Simulation summary

HSE06 run on Ag2Pd(NO2)4 (space group P2_1/c, No. 14), (001) surface, O (out of AgN2O) termination above O, AgN2 (out of AgN2O) and 3 O, from the bulk band edges finished: electron affinity (EA) = 3.95 eV
r2SCAN+U run on Sr2NiMoO6 (space group I4/m, No. 87), (101) surface, a half layer of Ni termination above O, from the bulk band edges finished: electron affinity (EA) = 2.40 eV
HSE06 run on Ti3Sn5S12 (space group Pm, No. 6), (001) surface, S termination above Sn and S, from the bulk band edges finished: electron affinity (EA) = 4.83 eV
r2SCAN run on LaBiO4 (space group C2/c, No. 15), (021) surface, a half layer of O termination above O, a half layer of O and O, from the bulk band edges finished: electron affinity (EA) = 4.96 eV
r2SCAN+rVV10 run on AgHg2InS4 (space group I-42m, No. 121), (110) surface, Hg2S2 termination above AgInS2, from the bulk band edges finished: electron affinity (EA) = 5.72 eV
r2SCAN run on wolframite-type MgWO4 (space group P2/c), (110) surface, ending in 2 O over MgW, from the bulk band edges finished: electron affinity (EA) = 3.88 eV
r2SCAN run on GaAlS3 (space group Cc), (010) surface, ending in GaAlS3 over GaAlS3, from the bulk band edges finished: electron affinity (EA) = 3.66 eV
HSE06 run on Rb2Co3S4 (space group Ibam, No. 72), (110) surface, Rb termination above 2 S, from the bulk band edges finished: electron affinity (EA) = 2.38 eV